DFT results

SrSnHfZrO₆ [R3m, No. 160], (0001) biaxial strain, ε = -0.5%
functional: DFT-PBE
remark: doubtful
m_e*: 0.90 m_e

KMgYN₂ [P4̄m2, No. 115]
functional: MACE-MPA-0 (machine-learned potential)
second-order elastic constant C44: 6.12 GPa
isotropic Poisson ratio (VRH): 0.294

CsNaH₂O₂ [Pm, No. 6]
functional: HSE06@PBE
theoretical minimum direct band gap: 4.321 eV

Ta₂MoOs [Fm3̄m, No. 225], (001) biaxial strain, ε = +3%
functional: SevenNet-l3i5 (machine-learned potential)
total energy per atom referenced to zero strain: 15.85 meV/atom
avg. in-plane stress (+ = tension): 5.399 GPa